At the r2SCAN+rVV10 level, the (101) surface of CdIn2SnAs4 (I-42m) (ending in half a plane of Cd over As) shows a mean in-plane tensile surface stress of 0.2 N/m.
At the r2SCAN+rVV10 level, the (011) surface of mercury bismuth antimonide Hg3Bi4Sb2 (P-1, No. 2) (half a plane of Hg termination above Bi2Sb, pattern: 2 of 2 that end so) shows a mean in-plane tensile surface stress of -0.5 N/m.
According to DFT (r2SCAN), the (01-12) surface of Cu2SrGeS4 (P3_221, No. 154) (S termination above CuS) has a mean in-plane tensile surface stress of 0.2 N/m.
According to r2SCAN+rVV10, the (110) surface of LiNO3·3H2O (Cmcm, No. 63) (half a plane of Li termination above 2 O) has a mean in-plane tensile surface stress of -0.2 N/m.
According to r2SCAN+rVV10, the (100) surface of orthorhombic caesium lead bromide (Pnma, No. 62) (Br termination above Cs) has a mean in-plane tensile surface stress of 0.2 N/m.
According to DFT (r2SCAN), the (110) surface of δ-Ti3Hg (Pm-3m) (ending in half a plane of TiHg over 2 Ti) has a mean in-plane tensile surface stress of 0.6 N/m.
According to DFT (r2SCAN), the (0001) surface of Zr3O (R-3c) (ending in half a plane of O over 3 Zr) has a mean in-plane tensile surface stress of 0.9 N/m.
According to DFT (r2SCAN), the (011) surface of Ca2Pt2ZnAl intermetallic (Ibam, No. 72) (Pt termination above Ca) has a mean in-plane tensile surface stress of 0.6 N/m.
According to DFT (r2SCAN), the (110) surface of FeNi7 (Fm-3m) (ending in half a plane of Ni over FeNi3) has a mean in-plane tensile surface stress of 2.1 N/m.
At the DFT (r2SCAN) level, the (11-20) surface of Mn2Co4GaSi (R-3m) (ending in Mn2Co4GaSi over Mn2Co4GaSi) shows a mean in-plane tensile surface stress of 0.9 N/m.
At the DFT (r2SCAN) level, the (100) surface of SrTiO3 (strontium titanium trioxide) (P4mm, No. 99) (half a plane of TiO2 termination above SrO) shows a mean in-plane tensile surface stress of 2.0 N/m.
At the DFT (r2SCAN) level, the (10-11) surface of hexagonal gadolinium(III) hydride (P-3c1, No. 165) (2 H termination above H and Gd) shows a mean in-plane tensile surface stress of 0.8 N/m.